First-principles data

Crystal, Space group, Case, Functional, Remark, Result
trigonal ZnHgSSe, "P3m1, #156", -4.5% isotropic strain within the (10-10) plane, MACE-MPA-0+D3(BJ) (machine-learned potential), -, volume per atom 23.4 Å3/atom
trigonal BaOsGeO6, "P312, #149", "+3.6% shear, axes [1-100] and [11-20]", DFT (PBEsol), -, elastic strain energy 2.875 meV per atom; shearing stress 1.796 GPa
monoclinic Pt10FeNi, "P2/m, #10", -, DFT (PBEsol), not the ground state, volume per atom 14.7 Å3/atom
tetragonal Pr2Fe2O3Se2, "I4/mmm, #139", +1.5% isotropic strain within the (001) plane, hybrid DFT (HSE06), -, maximum site-projected spin moment 3.319 Bohr magnetons